Relaxed structures from a DFT study of Fe on Si's site at the Si core of the Lomer edge dislocation in SiC (F-43m)

They can include metastable forms and reference structures, such as a clean host or a free molecule. Learned potentials proposed many of the starting structures, and made any amorphous part.

The defect in the dipole's cell (C280FeSi279, charge -1, net moment 5 μB), relaxed in r2SCAN:
560
Lattice="15.3561 -15.482 -1.5404 15.3562 15.482 1.5401 0 0 12.3218" pbc="T T T"
Si 15.313 -13.822 -0.001
C 13.914 -12.654 0
C 16.964 -12.728 0
Si 15.748 -9.398 0
Si 18.827 -9.445 0
Si 12.738 -9.32 0
Si 9.73 -9.207 0
C 20.435 -8.359 -0.001
C 14.276 -8.264 0
C 17.312 -8.303 0.002
C 8.189 -8.195 0
C 11.271 -8.208 0
Si 6.648 -5.159 0
Si 9.725 -5.159 0
Si 12.732 -5.067 0
Si 15.729 -4.987 0
Si 18.82 -4.951 0
Si 21.966 -4.883 0
Si 25.122 -4.882 0
C 8.188 -4.177 -0.001
C 5.175 -4.062 0
C 11.194 -4.054 -0.001
C 14.163 -3.904 0
C 17.215 -3.86 0
C 20.339 -3.792 0
C 26.748 -3.791 0
C 23.544 -3.694 0
Si 7.012 -1.035 -0.001
Si 9.322 -1.019 -0.003
Si 4.167 -0.683 0.01
Si 12.188 -0.667 -0.001
Si 1.124 -0.583 0
Si 15.247 -0.58 0
Si 18.354 -0.516 0
Si 28.732 -0.516 0
Si 21.55 -0.365 0
Si 25.538 -0.365 0
C 5.817 0.313 0.068
C 15.065 -14.908 1.541
Si 14.074 -11.565 1.54
Si 17.123 -11.635 1.539
C 18.758 -10.562 1.541
C 15.664 -10.49 1.541
C 12.678 -10.375 1.54
Si 8.188 -7.181 1.54
Si 11.273 -7.186 1.54
Si 14.286 -7.195 1.54
Si 17.324 -7.193 1.541
Si 20.437 -7.211 1.539
Si 23.545 -7.213 1.54
C 6.642 -6.176 1.54
C 9.736 -6.176 1.54
C 12.777 -6.116 1.54
C 15.787 -6.081 1.541
C 18.868 -6.077 1.54
C 21.989 -6.038 1.54
Si 8.188 -3.174 1.54
Si 5.245 -3.019 1.542
Si 11.119 -3.008 1.538
Si 14.037 -2.818 1.54
Si 17.094 -2.759 1.54
Si 20.255 -2.668 1.54
Si 26.832 -2.667 1.541
Si 23.544 -2.539 1.54
C 6.771 -2.062 1.545
C 9.599 -2.041 1.536
C 3.913 -1.775 1.547
C 12.444 -1.754 1.539
C 15.464 -1.669 1.54
C 18.559 -1.612 1.54
C 28.526 -1.613 1.541
C 21.771 -1.481 1.54
C 25.316 -1.481 1.54
Si 6.198 1.41 1.527
Si 10.137 1.44 1.537
Si 3.042 1.59 1.536
Si 13.327 1.6 1.539
Si 16.418 1.662 1.54
Si 19.439 1.758 1.54
Si 27.649 1.757 1.54
Si 22.255 2.085 1.54
Si 24.833 2.084 1.54
C 8.214 2.407 1.536
C 4.766 2.652 1.543
C 11.602 2.657 1.54
C 14.766 2.757 1.54
C 17.817 2.829 1.54
C 20.702 3.047 1.54
C 26.386 3.047 1.54
C 23.544 3.321 1.54
Si 6.628 5.928 1.533
Si 9.766 5.951 1.542
Si 12.909 6.042 1.542
Si 15.986 6.086 1.541
Si 18.995 6.163 1.54
Si 22.004 6.275 1.54
C 8.191 7.108 1.54
C 11.308 7.137 1.545
C 14.422 7.179 1.542
C 17.457 7.217 1.541
C 20.462 7.274 1.54
Si 18.995 10.41 1.541
Si 12.913 10.535 1.541
Si 16 10.493 1.541
C 14.515 11.621 1.541
C 17.562 11.572 1.541
Si 15.315 -13.822 3.081
C 13.916 -12.654 3.081
C 16.967 -12.727 3.081
Si 15.748 -9.398 3.081
Si 18.828 -9.446 3.081
Si 12.738 -9.32 3.081
Si 9.73 -9.207 3.081
C 20.433 -8.357 3.081
C 14.276 -8.264 3.081
C 17.313 -8.304 3.081
C 8.189 -8.195 3.08
C 11.271 -8.208 3.08
Si 6.65 -5.16 3.081
Si 9.727 -5.16 3.081
Si 12.733 -5.068 3.08
Si 15.73 -4.987 3.081
Si 18.821 -4.951 3.081
Si 21.966 -4.883 3.081
Si 25.122 -4.882 3.081
C 8.19 -4.179 3.082
C 5.176 -4.064 3.082
C 11.196 -4.055 3.079
C 14.163 -3.904 3.08
C 17.215 -3.861 3.081
C 20.339 -3.792 3.081
C 26.748 -3.791 3.081
C 23.544 -3.694 3.081
Si 7.031 -1.042 3.079
Si 9.333 -1.035 3.079
Si 4.172 -0.685 3.08
Si 12.193 -0.673 3.08
Si 1.125 -0.585 3.08
Si 15.248 -0.581 3.081
Si 18.354 -0.516 3.081
Si 28.734 -0.516 3.08
Si 21.55 -0.366 3.081
Si 25.539 -0.365 3.081
C 5.889 0.372 3.091
C 10.479 0.379 3.08
C 2.794 0.51 3.081
C 13.577 0.516 3.08
C 16.665 0.576 3.081
C 19.761 0.672 3.081
C 27.326 0.672 3.081
C 22.725 1.068 3.081
C 24.362 1.067 3.081
Si 8.193 3.569 3.075
Si 4.905 3.754 3.078
Si 11.47 3.761 3.08
Si 14.609 3.85 3.08
Si 17.658 3.918 3.081
Si 20.61 4.1 3.081
Si 26.479 4.099 3.08
Si 23.545 4.287 3.081
C 6.598 4.776 3.079
C 9.785 4.786 3.081
C 12.975 4.923 3.081
C 16.069 4.992 3.081
C 19.055 5.107 3.081
C 22.015 5.269 3.081
C 25.075 5.269 3.081
Si 11.301 8.28 3.082
Si 14.408 8.29 3.081
Si 17.445 8.286 3.081
Si 20.46 8.297 3.081
C 9.744 9.446 3.081
C 12.867 9.41 3.082
C 15.944 9.398 3.081
C 18.953 9.362 3.081
Si 14.636 12.724 3.081
Si 17.686 12.655 3.084
C 16.261 13.808 3.081
C 15.065 -14.908 4.621
Si 14.074 -11.565 4.621
Si 17.123 -11.635 4.622
C 18.758 -10.562 4.62
C 15.664 -10.49 4.621
C 12.678 -10.375 4.621
Si 8.189 -7.182 4.621
Si 11.274 -7.186 4.621
Si 14.287 -7.195 4.621
Si 17.324 -7.193 4.621
Si 20.437 -7.211 4.622
Si 23.545 -7.213 4.622
C 6.642 -6.178 4.621
C 9.737 -6.177 4.621
C 12.777 -6.116 4.621
C 15.787 -6.081 4.621
C 18.868 -6.077 4.621
C 21.989 -6.038 4.621
Si 8.187 -3.173 4.621
Si 5.249 -3.019 4.621
Si 11.122 -3.012 4.621
Si 14.038 -2.819 4.621
Si 17.095 -2.759 4.621
Si 20.256 -2.668 4.621
Si 26.833 -2.667 4.621
Si 23.544 -2.539 4.621
C 6.77 -2.052 4.621
C 9.602 -2.045 4.621
C 3.925 -1.765 4.621
C 12.445 -1.756 4.621
C 15.464 -1.67 4.621
C 18.559 -1.612 4.621
C 28.528 -1.612 4.621
C 21.771 -1.481 4.621
C 25.317 -1.481 4.621
Si 6.229 1.428 4.621
Si 10.138 1.436 4.621
Si 3.047 1.593 4.621
Si 13.326 1.599 4.621
Si 16.417 1.662 4.621
Si 19.438 1.758 4.621
Si 27.65 1.757 4.621
Si 22.255 2.085 4.621
Si 24.833 2.084 4.621
C 8.195 2.408 4.621
C 4.777 2.654 4.621
C 11.598 2.656 4.621
C 14.764 2.757 4.621
C 17.816 2.829 4.621
C 20.701 3.047 4.621
C 26.387 3.047 4.621
C 23.544 3.321 4.621
Si 6.624 5.935 4.621
Si 9.756 5.943 4.621
Si 12.905 6.04 4.621
Si 15.985 6.085 4.621
Si 18.995 6.163 4.621
Si 22.004 6.275 4.621
C 8.189 7.108 4.621
C 11.302 7.131 4.621
C 14.419 7.177 4.621
C 17.455 7.216 4.621
C 20.462 7.274 4.621
Si 18.995 10.409 4.622
Si 12.913 10.535 4.621
Si 15.999 10.491 4.622
C 14.516 11.622 4.621
C 17.562 11.569 4.623
Si 15.313 -13.822 6.163
C 13.914 -12.654 6.161
C 16.964 -12.728 6.161
Si 15.748 -9.398 6.162
Si 18.827 -9.446 6.162
Si 12.738 -9.32 6.161
Si 9.73 -9.207 6.161
C 20.435 -8.359 6.163
C 14.276 -8.264 6.161
C 17.312 -8.303 6.16
C 8.189 -8.195 6.161
C 11.271 -8.208 6.161
Si 6.65 -5.16 6.161
Si 9.727 -5.16 6.161
Si 12.733 -5.068 6.162
Si 15.73 -4.988 6.161
Si 18.821 -4.951 6.162
Si 21.967 -4.884 6.162
Si 25.122 -4.882 6.161
C 8.19 -4.179 6.16
C 5.176 -4.064 6.159
C 11.196 -4.055 6.162
C 14.163 -3.904 6.162
C 17.215 -3.86 6.161
C 20.339 -3.792 6.161
C 26.748 -3.791 6.161
C 23.544 -3.694 6.161
Si 7.031 -1.042 6.163
Si 9.332 -1.034 6.163
Si 4.173 -0.685 6.162
Si 12.193 -0.673 6.162
Si 1.125 -0.585 6.162
Si 15.247 -0.581 6.161
Si 18.354 -0.516 6.161
Si 28.734 -0.516 6.161
Si 21.55 -0.366 6.161
Si 25.539 -0.365 6.161
C 5.889 0.372 6.151
C 10.479 0.379 6.162
C 2.794 0.51 6.161
C 13.577 0.516 6.161
C 16.665 0.576 6.161
C 19.761 0.672 6.161
C 27.326 0.672 6.161
C 22.725 1.068 6.161
C 24.362 1.067 6.161
Si 8.193 3.568 6.168
Si 4.905 3.754 6.165
Si 11.47 3.761 6.162
Si 14.609 3.85 6.161
Si 17.658 3.918 6.161
Si 20.61 4.1 6.161
Si 26.479 4.099 6.161
Si 23.545 4.287 6.161
C 6.598 4.776 6.163
C 9.785 4.786 6.161
C 12.975 4.923 6.161
C 16.069 4.992 6.161
C 19.055 5.107 6.161
C 22.015 5.269 6.161
C 25.075 5.269 6.161
Si 11.301 8.28 6.16
Si 14.407 8.289 6.161
Si 17.444 8.285 6.161
Si 20.46 8.296 6.161
C 9.744 9.446 6.161
C 12.867 9.409 6.16
C 15.942 9.397 6.161
C 18.953 9.36 6.161
Si 14.637 12.723 6.161
Si 17.689 12.656 6.161
C 16.265 13.809 6.161
C 15.059 -14.91 7.702
Si 14.073 -11.566 7.702
Si 17.123 -11.636 7.705
C 18.757 -10.558 7.696
C 15.662 -10.49 7.701
C 12.677 -10.375 7.701
Si 8.188 -7.181 7.702
Si 11.273 -7.186 7.702
Si 14.286 -7.195 7.702
Si 17.325 -7.195 7.702
Si 20.437 -7.212 7.703
Si 23.546 -7.213 7.702
C 6.642 -6.176 7.702
C 9.736 -6.176 7.702
C 12.777 -6.116 7.702
C 15.787 -6.081 7.702
C 18.868 -6.077 7.702
C 21.99 -6.038 7.702
Si 8.188 -3.174 7.702
Si 5.245 -3.019 7.7
Si 11.119 -3.008 7.704
Si 14.037 -2.818 7.702
Si 17.094 -2.758 7.702
Si 20.255 -2.668 7.701
Si 26.833 -2.667 7.701
Si 23.544 -2.539 7.701
C 6.771 -2.062 7.696
C 9.599 -2.041 7.706
C 3.913 -1.775 7.695
C 12.444 -1.754 7.703
C 15.464 -1.669 7.702
C 18.559 -1.612 7.701
C 28.526 -1.613 7.701
C 21.771 -1.481 7.701
C 25.316 -1.481 7.701
Si 6.197 1.41 7.715
Si 10.137 1.44 7.705
Si 3.042 1.59 7.707
Si 13.327 1.6 7.702
Si 16.418 1.662 7.702
Si 19.439 1.758 7.701
Si 27.649 1.757 7.702
Si 22.255 2.085 7.701
Si 24.833 2.084 7.702
C 8.214 2.407 7.707
C 4.766 2.652 7.699
C 11.602 2.657 7.702
C 14.766 2.757 7.701
C 17.817 2.829 7.701
C 20.702 3.047 7.701
C 26.386 3.047 7.701
C 23.544 3.321 7.701
Si 6.628 5.928 7.71
Si 9.766 5.95 7.7
Si 12.908 6.042 7.7
Si 15.986 6.085 7.701
Si 18.996 6.163 7.701
Si 22.004 6.275 7.701
C 8.191 7.108 7.702
C 11.308 7.137 7.697
C 14.422 7.179 7.701
C 17.457 7.217 7.701
C 20.463 7.274 7.701
Si 18.995 10.408 7.7
Si 12.913 10.534 7.701
Si 15.999 10.491 7.7
C 14.516 11.621 7.701
C 17.562 11.569 7.699
Si 15.309 -13.821 9.242
C 13.909 -12.654 9.242
C 16.95 -12.733 9.242
Si 15.748 -9.398 9.242
Si 18.828 -9.45 9.242
Si 12.738 -9.32 9.242
Si 9.73 -9.207 9.242
C 20.436 -8.359 9.242
C 14.276 -8.264 9.242
C 17.313 -8.305 9.242
C 8.189 -8.195 9.242
C 11.271 -8.208 9.242
Si 6.649 -5.159 9.242
Si 9.725 -5.159 9.242
Si 12.732 -5.067 9.242
Si 15.729 -4.988 9.242
Si 18.82 -4.951 9.242
Si 21.967 -4.884 9.242
Si 25.123 -4.882 9.242
C 8.188 -4.177 9.243
C 5.175 -4.062 9.241
C 11.194 -4.054 9.243
C 14.163 -3.904 9.242
C 17.214 -3.86 9.242
C 20.339 -3.792 9.242
C 26.748 -3.791 9.241
C 23.544 -3.694 9.241
Si 7.011 -1.034 9.242
Si 9.321 -1.019 9.245
Si 4.167 -0.683 9.232
Si 12.188 -0.667 9.243
Si 1.123 -0.583 9.243
Si 15.247 -0.58 9.242
Si 18.354 -0.515 9.242
Si 28.732 -0.516 9.242
Si 21.55 -0.365 9.242
Si 25.538 -0.365 9.242
C 5.817 0.314 9.175
C 10.481 0.386 9.246
C 2.78 0.506 9.242
C 13.579 0.517 9.242
C 16.666 0.576 9.242
C 19.761 0.672 9.242
C 27.324 0.671 9.241
C 22.724 1.068 9.241
C 24.362 1.067 9.242
Si 11.483 3.767 9.243
Si 14.615 3.851 9.242
Si 17.661 3.918 9.242
Si 20.611 4.1 9.242
Si 26.479 4.099 9.242
Si 23.545 4.287 9.242
C 6.609 4.764 9.25
C 9.808 4.806 9.232
C 12.985 4.927 9.24
C 16.073 4.993 9.241
C 19.057 5.108 9.242
C 22.015 5.269 9.242
C 25.074 5.269 9.242
Si 11.302 8.28 9.241
Si 14.409 8.29 9.241
Si 17.445 8.286 9.241
Si 20.46 8.297 9.241
C 9.745 9.446 9.241
C 12.868 9.409 9.241
C 15.944 9.399 9.241
C 18.954 9.362 9.241
Si 14.636 12.723 9.242
Si 17.686 12.654 9.238
C 16.261 13.808 9.241
Si 8.241 3.567 9.258
Si 4.901 3.737 9.258
C 15.059 -14.91 10.782
Si 14.073 -11.566 10.781
Si 17.123 -11.636 10.778
C 18.757 -10.558 10.787
C 15.662 -10.49 10.782
C 12.677 -10.375 10.782
Si 8.188 -7.181 10.782
Si 11.273 -7.186 10.782
Si 14.286 -7.195 10.782
Si 17.325 -7.194 10.782
Si 20.437 -7.212 10.781
Si 23.546 -7.213 10.781
C 6.641 -6.176 10.782
C 9.735 -6.176 10.782
C 12.777 -6.116 10.782
C 15.787 -6.081 10.782
C 18.868 -6.077 10.782
C 21.99 -6.038 10.782
Si 8.183 -3.169 10.782
Si 5.242 -3.015 10.782
Si 11.116 -3.006 10.782
Si 14.035 -2.817 10.782
Si 17.094 -2.758 10.782
Si 20.255 -2.668 10.782
Si 26.833 -2.667 10.782
Si 23.544 -2.539 10.782
C 6.764 -2.055 10.781
C 9.595 -2.038 10.782
C 3.917 -1.765 10.782
C 12.442 -1.753 10.782
C 15.463 -1.669 10.782
C 18.558 -1.612 10.782
C 28.526 -1.613 10.782
C 21.771 -1.481 10.782
C 25.316 -1.481 10.782
Fe 6.347 1.456 10.782
Si 10.149 1.481 10.782
Si 3.049 1.6 10.782
Si 13.335 1.606 10.782
Si 16.421 1.663 10.782
Si 19.44 1.758 10.782
Si 27.647 1.757 10.782
Si 22.255 2.085 10.782
Si 24.832 2.084 10.782
C 8.394 2.455 10.782
C 4.688 2.669 10.782
C 11.636 2.66 10.782
C 14.776 2.758 10.782
C 17.82 2.829 10.782
C 20.702 3.048 10.782
C 26.384 3.047 10.782
C 23.544 3.321 10.782
Si 6.63 5.928 10.782
Si 9.768 5.949 10.782
Si 12.911 6.042 10.782
Si 15.988 6.086 10.782
Si 18.996 6.163 10.782
Si 22.004 6.275 10.782
C 8.194 7.108 10.782
C 11.31 7.136 10.782
C 14.423 7.18 10.782
C 17.457 7.217 10.782
C 20.463 7.275 10.782
Si 18.995 10.41 10.782
Si 12.913 10.534 10.782
Si 16 10.493 10.782
C 14.515 11.621 10.782
C 17.563 11.571 10.781
C 10.48 0.386 12.318
C 2.78 0.506 12.322
C 13.579 0.517 12.321
C 16.666 0.576 12.322
C 19.761 0.672 12.322
C 27.324 0.671 12.322
C 22.724 1.068 12.322
C 24.362 1.067 12.322
Si 8.241 3.567 12.307
Si 4.902 3.737 12.307
Si 11.483 3.767 12.321
Si 14.615 3.851 12.322
Si 17.661 3.918 12.322
Si 20.611 4.1 12.322
Si 26.479 4.099 12.322
Si 23.545 4.287 12.322
C 6.609 4.764 12.314
C 9.808 4.806 12.332
C 12.985 4.927 12.324
C 16.073 4.994 12.322
C 19.057 5.108 12.322
C 22.015 5.269 12.322
C 25.074 5.269 12.322
Si 11.302 8.28 12.323
Si 14.409 8.29 12.323
Si 17.445 8.287 12.322
Si 20.46 8.297 12.322
C 9.745 9.446 12.322
C 12.868 9.409 12.323
C 15.944 9.399 12.322
C 18.953 9.362 12.322
Si 14.636 12.724 12.322
Si 17.688 12.66 12.322
C 16.26 13.808 12.322
